Calculations on SrPbCu2As2 in P-3m1 (on the lattice of SrBaCu2As2) with r²SCAN (remark: without LO-TO splitting) yield a highest Γ-point phonon frequency of 165 cm⁻¹.
Calculations on Ag2BeSiTe4 in I-42m with r²SCAN yield an average electron effective mass of 0.29 mₑ.
With GGA-PBEsol, we obtain for Al2As2GaInSb2 in Pm a V/N of 27.0 Å^3/atom.
Calculations on Ta3VMo2 in P4/mmm with SCAN yield a density of electronic states g(E) within roughly 0.2 eV on either side of the Fermi level of 1.018 states/eV per atom.
With GGA-PBEsol, we obtain for N3Ta2V in R32 an enthalpy of formation of -1.32 eV atom⁻¹.
With vdW-DF2, we obtain for GeMoSi in P4/mmm a min. optical phonon freq. at Γ (imag. as negative) of 128.8 cm⁻¹.
With PBEsol+D3(BJ), we obtain for NaSbSe2 in R-3m (+0.75% biaxial strain in the (11-20) plane) a calculated lowest direct bandgap of 0.870 eV. Measurements on unstrained NaSbSe2 (Fm-3m) find a band gap of 1.3 eV (298 K, approximate).
With r²SCAN, we obtain for InNaNbTe4Tl in I222 an enthalpy of formation of -0.50 eV atom⁻¹.
Calculations on Cs2Be2PAs in P-6m2 with PET-OMat-S (machine-learned potential) (remark: without LO-TO splitting) yield a highest Γ-point phonon frequency of 525 cm⁻¹.
With LDA, we obtain for PtS7SeSn3 in R3m a calculated lowest direct bandgap of 0.713 eV.
With WC, we obtain for NaSScTe in Cc a V/N of 25.0 Å^3/atom.
With HSE06+D3, we obtain for gallium(I) chloride (GaCl) in C2/m ([100], [010] shear strain component = +3.6%) a min. optical phonon freq. at Γ (imag. as negative) of 70.22 cm⁻¹.